DFT results

| Crystal | Symmetry | Case | Functional | Relative coherence contribution to the lattice thermal conductivity at 300 K (BTE, machine-learned potential) [%] | Four-phonon scattering fraction for heat-carrying phonons at 300 K (BTE, MLIP) [%] | Phonon mean-free-path at a normalised accumulated thermal conductivity of 0.5 at 300 K (Peierls–Boltzmann equation, ML interatomic potential) [nm] | a-axis lattice thermal conductivity at 300 K (BTE, machine-learned potential) [W/(m K)] | Lattice contribution to the thermal conductivity along b at 300 K (Boltzmann transport, ML interatomic potential) [W/(m K)] | Lattice thermal conductivity along [001] at 300 K obtained by solving the BTE with MLIP force constants [W/(m K)] |
|---|---|---|---|---|---|---|---|---|---|
| MgZnS2 | P-4m2 | temperature: 300 | Boltzmann equation in PET-MAD, on a structure that the potential relaxed and DFT didn't | 0.33 | 8.6 | 111.0 | 23.16 | 23.16 | 16.81 |